hydroxylated (-111) surface of monoclinic ZrO2 with 4.5 bridging OH groups per nm², surface Zr atom (bonded to 6 O, and to N of the adsorbate; 1.2 Å below the adsorbate-free surface's top heavy atom) beside the adsorbed product of the step (O)2Zr(NMe2)2* + H2O → (O)2Zr(NMe2)(OH)* + HNMe2 (earlier: Zr(NMe2)4 binds at O-H and loses NMe2 as HNMe2, then the grafted group loses NMe2 as HNMe2 to another O-H), adsorbed at a surface density of 0.75 × 10¹⁴ per cm² by PBEsol ΔSCF on r2SCAN+rVV10 geometries (remark: its lab check passed, but had no case like this; its calibration, in a metal, may not carry over; the product may have lower forms; less sure for a transition metal in a compound) => Zr 3d5/2 core-level binding energy (CLBE, from the surface's pre-adsorption vacuum level, aligned to one measured peak) 185.80 eV